First-principles data

cubic perovskite BaNbO3, point defect Cs_Ba, substituted fraction x = 1/8 by optB88-vdW => density of states within about 0.4 eV of the Fermi level 0.269 states/eV per atom
intermetallic Ru3CuAl2 (11-20) surface [P-3m1, #164], 4.2 Å thick film by HISS => work function 4.4 eV
strontium calcium indium arsenide (Sr2CaIn2As4) [C2/m, #12], (110) slab, 8.1 Å thick film by LDA => ionization potential 4.4 eV
intermetallic Sc3Ru2IrAl3 [P-62m, #189] by PBEsol => lowest optical phonon at the zone centre (negative if imaginary) 92.84 cm⁻¹
zirconium titanium chromium nitride (Zr2Ti4CrN7) [I4/mmm, #139] by r2SCAN (remark: not the ground state) => density of states within about 0.4 eV of the Fermi level 0.404 states/eV per atom, spin polarisation near the Fermi level -0.34 %, shear modulus (Hill average) 171.7 GPa, Young's modulus (Hill average) 420.7 GPa, elastic constant C11 478.4 GPa, elastic constant C12 172.4 GPa
Ga8P3As2Sb3 [P3m1, #156] by r²SCAN+rVV10 => calculated gap between filled and empty levels 0.000 eV
intermetallic Ba3Ag2Sn2, (001)-oriented film, ~8 Å thick, indexed on the ordered crystal's axes by HSE06 => density of states within about 0.2 eV of the Fermi level 0.617 states/eV per atom
Mg5La6Ag [Cmmm] by BEEF-vdW (remark: doubtful: it includes the strain energy of another functional's geometry) => formation energy -0.1 eV per atom
rubidium silver gold hydride (Rb2AgAuH6) [I4/mmm, #139], (100) slab, 8.7 Å thick film by LDA (remark: doubtful: it includes the strain energy of another functional's geometry) => surface energy 0.3 J/m²
LiFeSnPbO6 [R3] by r2SCAN (remark: doubtful: the cell and its end members may not have kept one structure) => energy of mixing from LiFePb2O6 and LiFeSn2O6 in the R3 structure 35.65 meV/atom
YTaN2O (100) surface [Pnma, #62], 11.4 Å thick film by r²SCAN+rVV10 => electron affinity 3.3 eV
MoVSe2Te2 [Pm, #6], two-dimensional (2D) nanosheet, layer count 2 by HSE06 (remark: doubtful) => work function 5.3 eV